{"compound": "TiAl3O6", "space_group": "R3", "system": "+2.25% biaxial strain in the (0001) plane", "method": "DFT-LDA", "DOS near EF (about ±0.2 eV) [states/eV per atom]": 0.563, "spin polarisation of the electronic states near the Fermi level [%]": 100, "largest local magnetic moment (spin contribution) [Bohr magnetons]": 1.006}
{"compound": "Ru2Ir5Co5", "space_group": "P3m1", "system": "+2% biaxial strain in the (10-10) plane", "method": "PET-OMat-S (machine-learned potential)", "volume [Å^3/atom]": 13.4}
{"compound": "La4N2O3", "space_group": "#58", "method": "DFT (PBE)", "lowest zone-center optical phonon frequency (negative if imaginary) [cm-1]": 12.32}
{"compound": "L12 PdCu3", "space_group": "#221", "system": "-1% (111) biaxial strain", "method": "WC", "DOS near EF (about ±0.2 eV) [states/eV per atom]": 0.372, "avg. Fermi velocity vF [10⁵ m/s]": 6.351, "total energy per atom referenced to zero strain [meV/atom]": 2.944, "mean in-plane stress σ∥ (positive = tensile) [GPa]": -3.225}
{"compound": "HgGa2", "space_group": "#140", "system": "at the lattice parameters of AuGa2", "method": "DFT (PBEsol)", "DOS near EF (about ±0.2 eV) [states/eV per atom]": 0.358}
{"compound": "Sc2In", "space_group": "#194", "system": "+1% (11-20) biaxial strain", "method": "DFT (PBEsol)", "volume [Å^3/atom]": 22.6}
{"compound": "MgAlLuO4", "space_group": "#107", "method": "DFT (PBEsol)", "remark": "without LO-TO splitting", "highest optical phonon frequency at Γ [cm-1]": 913}
{"compound": "ordered Ge0.3Si0.7", "space_group": "#160", "system": "+2% (0001) biaxial strain", "method": "DFT (PBEsol)", "lattice strain Δd/d0 of the (0001) planes [%]": -0.810}
{"compound": "germanium(II) sulfide", "space_group": "#160", "system": "-4.5% (0001) biaxial strain, out-of-plane dimension fixed", "method": "RPBE", "remark": "doubtful: it relaxed to a cell whose proportions differ from the given one's by over 8%; without LO-TO splitting", "highest optical phonon frequency at Γ [cm-1]": 239}
{"compound": "PtZn2", "space_group": "Fm-3m", "method": "PET-OMat-S (machine-learned potential)", "arithmetic mean of the Voigt and Reuss shear moduli [GPa]": 15.58, "Hill Young's modulus EH [GPa]": 44.34, "elastic constant C11 [GPa]": 114.4, "elastic constant C12 [GPa]": 86.80, "elastic constant C44 [GPa]": 16.88}
{"compound": "GeSiS2Se2", "space_group": "#5", "system": "[001] axis strained by +1%, remaining dimensions unchanged", "method": "DFT-LDA", "lowest zone-center optical phonon frequency (negative if imaginary) [cm-1]": 58.88, "average high-frequency dielectric constant": 7.087, "mean long-wavelength refractive index": 2.662}
{"compound": "molybdic anhydride", "system": "atomically thin sheet, uniaxial strain of +1% in the sheet plane, transverse to the shortest primitive vector, no Poisson relaxation", "method": "DFT (PBE)", "electron affinity χ [eV]": 6.47}